| Formula | Space group | Functional | Result |
|---|---|---|---|
| As24MgSi20 | #12 | r2SCAN+rVV10 | D_calc 3.91 g cm⁻³; energy relative to the most stable decomposition products 32 meV atom⁻¹; crystal binding energy relative to isolated atoms 3.92 eV atom⁻¹ |
| Bi11GdGe12Te36 | #5 | r2SCAN+rVV10 | formation energy from the elements -0.24 eV atom⁻¹ |